1. glassy InGaZnO4, Zn atom (bonded to 4 O; 3.66 Å from the defect) at interstitial H (charge -1; as H on metal; nearest metals Zn at 1.6 Å, Ga at 1.7 Å, Zn at 3.0 Å, Zn at 3.2 Å and Ga at 3.3 Å): LAK on r2SCAN geometries (remark: such values missed their lab check; a learned potential made the glass; usually not the lowest form at this charge) ⁶⁷Zn C_Q -28.4 MHz